Simulation summary

Calculations on interstitial Cr in ZrC [Fm-3m] with DFT-r2SCAN (remark: not checked against measurements) yield a Cr defect formation energy (reference: elemental bulk Cr) of 6.13 eV.
With optB88-vdW//rev-vdW-DF2, we obtain for the reaction Ir(acac)(CO)2* → Ir(acac)(CO)* + CO* on Ir(211) precovered with 1.6 acac per nm² (1.82 nm² cell, acac: acetylacetonate) (remark: the same calculation in rev-vdW-DF2 missed its lab check on clean surfaces' barriers; the layer rearranges into a higher form than its reference, and a lower one may exist; the layer has a lower arrangement that the search missed; the search may have missed a lower arrangement of the layer; the top lies below the separated reactants or products) an intrinsic activation energy of the surface step, from the adsorbed reactant of -0.01 eV.
Calculations on an In atom (bonded to 5 O and 1 H; to 6 O without the defect; 2.03 Å from the defect) at an O vacancy holding two H (charge +2; as one H on metal and a hydroxyl; the missing O was bonded to 4 In; nearest metals In at 2.1 Å, In at 2.3 Å, In at 2.5 Å, In at 2.6 Å and Ga at 3.3 Å) in amorphous 4:1:1 indium-gallium-zinc oxide with HSE06 on r2SCAN geometries (remark: such values missed their lab check, which had only other elements; a learned potential made the glass) yield a ¹¹⁵In nuclear quadrupole coupling constant (C_Q) of -192 MHz.
With transition-state theory with Eckart tunneling on r2SCAN-D4//ωB97X-D3(BJ), we obtain for the gas-phase Rh(acac)(cod) + CH₃CH₂I oxidative addition yielding Rh(C₂H₅)(acac)(cod)I (acac: acetylacetonate, cod: 1,5-cyclooctadiene) (remark: the same calculation in ωB97M-V missed its lab check on rates; may be far slower at low pressure; backside and radical paths weren't searched) a common logarithm of the high-pressure limiting rate coefficient in cm³ molecule⁻¹ s⁻¹ at 100 °C of -31.1, a common logarithm of the high-pressure limiting rate coefficient in cm³ molecule⁻¹ s⁻¹ at 200 °C of -27.8, a common logarithm of the high-pressure limiting rate coefficient in cm³ molecule⁻¹ s⁻¹ at 300 °C of -25.7 and a common logarithm of the high-pressure limiting rate coefficient in cm³ molecule⁻¹ s⁻¹ at 400 °C of -24.1.
Calculations on gaseous V(O)Et3 (name: triethyloxovanadium) with G0W0@ωB97X-D3(BJ)//ωB97X-D3(BJ) (remark: not checked against measurements) yield an IE of occupied level 7, numbered from the top with degenerate levels merged of 13.2 eV, an IE of occupied level 8, numbered from the top with degenerate levels merged of 14.5 eV, an IE of occupied level 9, numbered from the top with degenerate levels merged of 14.5 eV, an IE of occupied level 10, numbered from the top with degenerate levels merged of 15.0 eV, an IE of occupied level 11, numbered from the top with degenerate levels merged of 15.5 eV and an IE of occupied level 12, numbered from the top with degenerate levels merged of 20.0 eV.
With RPBE on r2SCAN geometries, we obtain for Cd dissolved in AuAl₂ (purple plague) [Fm3̄m] (chemical potentials bounded by the elemental phases or spontaneous vacancy formation, competing compounds not considered) (remark: the same calculation in r2SCAN missed its lab check) an Au-rich equilibrium activation enthalpy of diffusion via V_Al, with its most stable site as the zero of energy of 1.67 eV and a Q (V_Al mechanism, equilibrium, Al-rich, from the most stable site) of 2.30 eV.
With r2SCAN+rVV10, we obtain for the band of the O-C stretch of CH2 bonded to C and O (mixed with the C-C stretch of CH3 bonded to C; one mode per cell) at the reacting site after the step O-H* + SiMe3(OEt) → O-SiMe2(OEt)* + CH4 on amorphous SiO2 with 4.1 OH per nm² (1.5 nm² cell) (remark: such values missed their lab check in r2SCAN+rVV10; one small patch, and a learned potential made the glass; the product may have lower forms) a harm. freq. of 1043 1/cm.
With r2SCAN on HSE06 geometries, we obtain for a Cd–Mg defect pair (Cd_Ga–Mg_Ga) in GaP (gallium phosphide) (charge -1, spin 1/2, about Cs symmetry, nucleus: P with 3 Ga at 2.33 to 2.35 Å and 1 Mg at 2.48 Å, 3.89 Å from the atom with the most spin) (remark: the isotropic part lacks core polarization) an isotropic hfcc a(³¹P) of 56.4 MHz and an anisotropic part of the ³¹P hyperfine tensor, (A∥ − a_iso)/2 of 28.6 MHz.
Calculations on TaCl₅ adsorbed on silicon-terminated TaSi₂(101̄2) after deposition of 11.8 at./nm² of silicon (slab cell with a surface area of 1.53 nm²) with r2SCAN+rVV10//rev-vdW-DF2 (remark: the same calculation in rev-vdW-DF2 missed its lab check on clean surfaces; a ligand has nearly left the adsorbed molecule) yield a surface binding energy of the adsorbate, Eb (negative if bound) of -1.38 eV.
With harmonic transition-state theory on rev-vdW-DF2, we obtain for the reaction Si₂H₆* → 2 SiH₃* on Si-terminated NbSi₂(101̄2) precovered with 5.2 I per nm² (slab cell with a surface area of 1.53 nm²) (remark: this method missed its lab check on clean surfaces' barriers; the layer rearranges into a higher form than its reference, and a lower one may exist; any barrier to entering the layer is left out; no saddle, and the path may rise further) a decadic logarithm of the reactive sticking coefficient at 300 °C in the absence of blocking by the layer of -14.8.
With DFT-HSE06, we obtain for a Mg–Zr defect pair (Mg_Al–Zr_Al) in AlN (aluminum nitride) (charge -1, spin 1/2, about Cs symmetry, nucleus: N with 3 Al at 1.84 to 1.88 Å and 1 Zr at 2.13 Å, 2.13 Å from the atom with the most spin, mean of 2 alike) an isotropic part of the nitrogen-14 hyperfine tensor of -1.06 MHz, a nitrogen-14 anisotropic hyperfine parameter (A∥ − a)/2 of 1.69 MHz, a ¹⁴N quadrupole coupling constant e²qQ/h of -0.73 MHz, an asymmetry parameter of the electric-field-gradient (EFG) tensor of 0.63, a net spin within the atom's Voronoi cell of 0.047 electrons and a l = 1 component of the spin population in the atom's PAW sphere of 0.008 electrons.
With TASK, we obtain for O_i close to the Si(001)–SiO₂ boundary (0.1 Å into the amorphous SiO2 from interface 1, bonded to 2 Si at charge 0) (remark: one site in one model; shallow levels aren't counted) a q for all EF within the Si band gap of 0.00 e.
Calculations on a substitutional Bi impurity at the N site (Bi_N) in Mo₂N (dimolybdenum nitride) [I4₁/amd] with DFT-r2SCAN (remark: not checked against measurements; the host's order may not be its lowest; the perfect host can distort, which makes this less sure; the ideal crystal is unstable in this method) yield an E_sol(Bi) vs. bulk Bi and N₂ of 10.37 eV.
Calculations on an O atom (bonded to 1 In, 1 Ga and 2 Zn; 3.48 Å from the defect) at interstitial H (charge -1; as a hydroxyl; nearest metals Ga at 2.3 Å, Zn at 2.6 Å, Ga at 2.6 Å, In at 2.8 Å and Zn at 2.9 Å) in amorphous 1:4:1 indium-gallium-zinc oxide with DFT-r2SCAN (remark: not checked against measurements; a learned potential made the glass; metals trap two of the electrons, and in HSE06 such forms are almost never as stable as charge +1; includes a lasting rearrangement of the glass; without the cell's charged background, about 0.2 eV higher per unit of positive charge; with the core hole its sign may differ) yield a ΔEB(O 1s, initial state) with respect to the pristine-film O average of 0.14 eV and a defect-induced initial-state shift in the O 1s binding energy of the same atom of 0.01 eV.
With LAK + Landauer transport, we obtain for Sn at the Σ3 (112)[11̄0] twin (coherent, symmetric tilt) in bcc W (replacing W, 2.71 solute atoms per nm²) (remark: the same calculation in r2SCAN missed its lab check on pure metals' clean boundaries; may not be converged) a ΔγGB (specific resistance change from the clean GB) of 0.76 fΩ m², an area-specific resistance of 1.86 fΩ m², a mean electron reflectivity of 57.7 % and an area-normalized Landauer conductance of 0.3096 ×10¹⁵ S/m².
Calculations on an In atom (bonded to 5 O at 2.06 to 2.42 Å) in amorphous oxide of In and Ga in the atomic ratio 2:1 (melt-quench model no. 5, without defects) with r2SCAN with semicore states (remark: such values missed their lab check, which had only other elements; a learned potential made the glass) yield a ¹¹⁵In nuclear quadrupole coupling constant (C_Q) of 282 MHz.
Calculations on CH₃CHCHC(CH₃)O adspecies on the Al termination of Ni₂Al₃(101̄1) with detailed balance with unit sticking on RPBE//rev-vdW-DF2 (remark: the same calculation in rev-vdW-DF2 missed its lab check on binding energies) yield a log10(kd/s⁻¹) for desorption at 200 °C of -1.8, a log10(kd/s⁻¹) for desorption at 300 °C of 1.8 and a log10(kd/s⁻¹) for desorption at 400 °C of 4.3.
Calculations on an interstitial Pd atom (Pdᵢ) in WO₃ (tungsten trioxide) [P2₁/c] with G0W0@r2SCAN + r2SCAN relaxation energies (remark: not converged with the cell's size; a lower state may be missing; a charge may not be stable; less sure for a partly filled d or f shell; the host's gap is unsure; a doubtful quasiparticle; not checked against measurements) yield a (1+/0) thermodynamic transition level above the valence band edge of 3.23 eV.
Calculations on Mn on Ga's site next to S on N's site in wurtzite GaN [P63mc] (net spin 3 μB at charge +2 and 4 μB at charge +1) with HISS (remark: the pair isn't bound at some charges; such barriers missed their lab check, and real ones can be far lower) yield a classical barrier for hole capture at charge state +1 (configuration-coordinate diagram) of 0.03 eV and an Eb (Marcus), hole capture, q = +1 of 0.03 eV.
Calculations on a substitutional Cr impurity at the Al site (Cr_Al) in sapphire (alumina) (charge -2, spin 5/2, about C3 symmetry, nucleus: Al with 6 O at 1.78 to 2.02 Å, 3.01 Å from the atom with the most spin, mean of 3 alike) with DFT-HSE06 yield a ²⁷Al quadrupolar coupling constant of -6.11 MHz, an asymmetry parameter of the electric-field-gradient (EFG) tensor of 0.53, a net spin within the atom's Voronoi cell of 0.009 electrons, a l = 1 component of the spin population in the atom's PAW sphere of 0.001 electrons and a d-orbital spin population in the atom's PAW sphere of 0.002 electrons.
With DFT-r2SCAN, we obtain for an interstitial C atom (Cᵢ) in Ta (tantalum) [P4₂/mnm] (most stable position, C coordination: 7 Ta) a smallest ħω of the three localized C modes in a rigid host lattice of 45 meV, a C LVM energy (middle of 3 modes, fixed host) of 53 meV and a highest C vibrational frequency ħω in the rigid-lattice approximation of 104 meV.
With transition-state theory with Eckart tunneling on ωB97M-V//ωB97X-D3(BJ), we obtain for the gas-phase protolysis TiCp(OH)Cl2 + H2O → TiCp(OH)2Cl + HCl (remark: this method missed its lab check on rates) a common logarithm of the high-pressure limiting rate coefficient in cm³ molecule⁻¹ s⁻¹ at 100 °C of -19.0, a common logarithm of the high-pressure limiting rate coefficient in cm³ molecule⁻¹ s⁻¹ at 200 °C of -18.0, a common logarithm of the high-pressure limiting rate coefficient in cm³ molecule⁻¹ s⁻¹ at 300 °C of -17.4 and a common logarithm of the high-pressure limiting rate coefficient in cm³ molecule⁻¹ s⁻¹ at 400 °C of -16.9.
Calculations on a Cl atom (bonded to Si; one of 3 alike) of intact adsorbed Si2Cl6 on clean (1̄11)-oriented monoclinic HfO₂ surface (coverage = 0.76/nm2) with PBEsol ΔSCF on r2SCAN+rVV10 geometries (remark: its lab check passed, but had no case like this; at best metastable, as a reacted form is lower) yield a binding energy Eb of the chlorine 2p3/2 level with respect to the vacuum level of the surface without adsorbates (calibrated to one measured line) of 204.73 eV.
With transition-state theory on rev-vdW-DF2//r2SCAN+rVV10, we obtain for the reaction WF6 → WF5* + F* (dissociative adsorption) on Pd(111) clean surface (in-plane supercell area 1.05 nm²) (remark: r2SCAN+rVV10 missed its lab check on barriers; its electronic state is in doubt) a common logarithm of the barrier-crossing frequency per free site, in s⁻¹, from the gas at 1 Torr and 100 °C of -13.3, a common logarithm of the barrier-crossing frequency per free site, in s⁻¹, from the gas at 1 Torr and 200 °C of -10.2, a common logarithm of the barrier-crossing frequency per free site, in s⁻¹, from the gas at 1 Torr and 300 °C of -8.1, a common logarithm of the barrier-crossing frequency per free site, in s⁻¹, from the gas at 1 Torr and 400 °C of -6.6, a lg(k/s⁻¹), adsorbed state → TS, at 100 °C of -6.3 and a lg(k/s⁻¹), adsorbed state → TS, at 200 °C of -2.5.
Calculations on an ordered monolayer of the alcohol C10H5F17O (R-OH → RO* + H*, R = 1H,1H,2H,2H-perfluorodecyl, H* on a surface anion) on bare tetragonal SrTiO3(001), TiO2-ended with optB88-vdW on rev-vdW-DF2 geometries (remark: this kind of calculation missed its lab check) yield a surface coverage that minimizes the energy per molecule (out of 1.65, 2.2 and 3.3) of 1.65 molecules/nm².
Calculations on an O atom (bonded to 1 Ga and 2 Zn; to 1 Ga and 3 Zn without the defect; 3.25 Å from the defect) at an O vacancy (charge +2; the missing O was bonded to 1 In, 1 Ga and 1 Zn; nearest metals Ga at 1.9 Å, Zn at 2.0 Å, In at 2.6 Å, Ga at 3.3 Å and Ga at 3.3 Å) in amorphous 2:1:2 indium-gallium-zinc oxide with DFT-r2SCAN (remark: not checked against measurements; a learned potential made the glass; includes a lasting rearrangement of the glass; without the cell's charged background, about 0.2 eV higher per unit of positive charge; with the core hole its sign may differ) yield a ΔEB(O 1s, initial state) with respect to the pristine-film O average of -0.27 eV and a defect-induced initial-state shift in the O 1s binding energy of the same atom of 0.08 eV.
With DFT-r2SCAN, we obtain for an interstitial Ir atom in amorphous SiOC with 9% C and no H (EF at midgap) (remark: not checked against measurements; the glass is a bond-switching model) a preferred charge state of 0.00 e.
Calculations on a substitutional Cr dopant (Cr_Ge) in Ge (germanium) (at the measured lattice, charge 0, spin 1, about Td symmetry, nucleus: Ge with 4 Ge at 2.45 Å, 7.97 Å from the atom with the most spin, mean of 12 alike) with PBEsol on HSE06 geometries (remark: may be spin-contaminated) yield a net spin within the atom's Voronoi cell of -0.007 electrons.
With ωB97X-D3(BJ), we obtain for the gas-phase metathesis GaF₃ + Al(N(CH₃)₂)3 → Ga(N(CH₃)₂)F₂ + Al(N(CH₃)₂)2F a length of the newly formed Ga–N bond in the first product of 1.79 Å, a BO_Mayer(Ga–N) of the new bond in product 1 of 1.23, a Hirshfeld charge of Ga in the first product of 0.70 e, a r_Al–F (new bond in product 2) of 1.66 Å, a second-product Mayer bond order for the newly created Al–F bond of 1.05 and a partial atomic charge of aluminum in the second product (Hirshfeld method) of 0.64 e.
Calculations on interstitial H near the interface of HfO2/SiO2 on Si0.75Ge0.25(001) strained to Si (3.7 Å into the Si0.75Ge0.25 from interface 1, the upper (001) face of Si0.75Ge0.25 against SiO2, bonded to 2 Si at charge +1, bonded to 1 Si at charge -1) with DFT-r2SCAN (remark: one site in one model; the same calculation in HSE06 missed its lab check) yield a spacing of the (q/q−1) and (q+1/q) charge transition levels, U_eff = ε(q/q−1) − ε(q+1/q), at q = 0 of 0.17 eV.
Calculations on the gas-phase ion-pair formation e⁻ + AcOtBu → (CH3)3COC(O)CH2⁺ (rearranged) + H⁻ + e⁻ (parent molecule: tert-butyl acetate) with CCSD(T)//ωB97X-D3(BJ) (remark: not checked against measurements) yield a thermodynamic threshold energy at 0 K of 11.40 eV.
Calculations on the gas-phase ligand exchange GaH2(C2H5) + SiH4 → GaH3 + SiH3CH2CH3 with CCSD(T)//ωB97X-D3(BJ) (remark: not checked against measurements) yield a ΔrH(298 K) of -5.6 kJ/mol.